1. 2H-molybdenum ditelluride (P63/mmc, hexagonal), magnesium replacing molybdenum (Mg_Mo), atoms exchanged with reservoirs of the pure elements: rev-vdW-DF2 with HSE06 band edges (remark: not checked against measurements) formation energy with Fermi level in mid gap 1.69 eV, most stable charge with Fermi level in mid gap -1 e
2. HfZrO4 (HZO) (P-1, triclinic), beryllium replacing hafnium (Be_Hf), ordered alloy, chemical potentials referenced to the elemental phases: r²SCAN with HSE06 band edges (remark: not checked against measurements) formation energy with Fermi level in mid gap 5.92 eV, most stable charge with Fermi level in mid gap -2 e
3. MgZnSe2 (P-4m2), interstitial Ta, an ordered alloy, with the pure elements as reservoirs: r²SCAN+rVV10 with HSE06 band edges (remark: a lower state may be missing; not checked against measurements) formation energy with Fermi level in mid gap 3.48 eV, most stable charge with Fermi level in mid gap 2 e
4. Ga3AlP4 (P-43m, cubic), niobium replacing gallium (Nb_Ga), ordered alloy, chemical potentials referenced to the elemental phases: rev-vdW-DF2 with HSE06 band edges (remark: not checked against measurements) formation energy with Fermi level in mid gap 2.01 eV, most stable charge with Fermi level in mid gap 0.00 e
5. Ge4Se3S (P-1, triclinic), iodine replacing sulfur (I_S), ordered alloy, chemical potentials referenced to the elemental phases: rev-vdW-DF2 with HSE06 band edges (remark: not converged with the cell's size; not checked against measurements) formation energy with Fermi level in mid gap 0.94 eV, most stable charge with Fermi level in mid gap 1 e
6. luzonite Ga3AlAs4, boron replacing gallium (B_Ga), ordered alloy, chemical potentials referenced to the elemental phases: rev-vdW-DF2 with HSE06 band edges (remark: not checked against measurements) formation energy with Fermi level in mid gap 1.36 eV, most stable charge with Fermi level in mid gap 0.00 e
7. Ga7AlAs8 (F-43m), Pd on Al's site, an ordered alloy, with the pure elements as reservoirs: rev-vdW-DF2 with HSE06 band edges (remark: not checked against measurements) formation energy with Fermi level in mid gap 2.09 eV, most stable charge with Fermi level in mid gap 0.00 e
8. InAl3As4 (P-43m, cubic), barium replacing aluminum (Ba_Al), ordered alloy, chemical potentials referenced to the elemental phases: HSE06 (remark: not checked against measurements) formation energy with Fermi level in mid gap 1.53 eV, most stable charge with Fermi level in mid gap -1 e, formation energy with Fermi level at valence band top (charge +1) 1.57 eV, formation energy with Fermi level at valence band top (charge 0) 1.80 eV, formation energy with Fermi level at valence band top (charge -1) 2.61 eV
9. Si2CN4 (Aea2), Br on N's site, on the 8b site with 1 C neighbours at a mean 1.21 Å, with the pure elements as reservoirs: r²SCAN with HSE06 band edges (remark: not converged with the cell's size; not checked against measurements) formation energy with Fermi level in mid gap 2.14 eV, most stable charge with Fermi level in mid gap 0.00 e
10. Mg3CdTe4 (P-43m), Ta on Mg's site, an ordered alloy, with the pure elements as reservoirs: HSE06 (remark: a hybrid suits this metal reservoir poorly; not checked against measurements) formation energy with Fermi level in mid gap 3.53 eV, most stable charge with Fermi level in mid gap 1 e, formation energy with Fermi level at valence band top (charge +3) 1.28 eV, formation energy with Fermi level at valence band top (charge +2) 1.48 eV, formation energy with Fermi level at valence band top (charge +1) 2.15 eV, formation energy with Fermi level at valence band top (charge 0) 4.32 eV
11. beta-yttrium fluoride, bromine replacing fluorine (Br_F), at the 4c position surrounded by 3 Y and 8 F atoms at 2.63 Å on average, taking μ from the elemental phases: HSE06 (remark: not checked against measurements) formation energy with Fermi level in mid gap 5.26 eV, most stable charge with Fermi level in mid gap 0.00 e, formation energy with Fermi level at valence band top (charge +4) -2.83 eV, formation energy with Fermi level at valence band top (charge +2) 0.18 eV, formation energy with Fermi level at valence band top (charge +1) 2.64 eV, formation energy with Fermi level at valence band top (charge 0) 5.26 eV
12. monoclinic As2Se3 (P21/c), Cd on As's site, on the 4e site with 3 Se neighbours at a mean 2.42 Å, with the pure elements as reservoirs: HSE06 (remark: not checked against measurements) formation energy with Fermi level in mid gap -0.14 eV, most stable charge with Fermi level in mid gap -1 e, formation energy with Fermi level at valence band top (charge +3) -0.82 eV, formation energy with Fermi level at valence band top (charge +1) -0.51 eV, formation energy with Fermi level at valence band top (charge -1) 0.87 eV